Simulation summary

## tetragonal AgAuAl2S4 (I-4, No. 82)
PET-MAD-S 1.6+D3(BJ) (machine-learned potential) results
formation energy per atom: -0.86 eV atom⁻¹

## PTaO4 (Amm2)
r²SCAN+D3(BJ)-ATM results
remark: doubtful: it includes the strain energy of another functional's geometry
formation energy per atom: -2.38 eV atom⁻¹

## orthorhombic KTiF5 (Immm, No. 71)
r²SCAN+D3(BJ)-ATM results
formation energy per atom: -3.56 eV atom⁻¹

## tetragonal W2GeSi3 (P4/nmm, No. 129)
AM05 results
remark: doubtful: it includes the strain energy of another functional's geometry
formation energy per atom: -0.37 eV atom⁻¹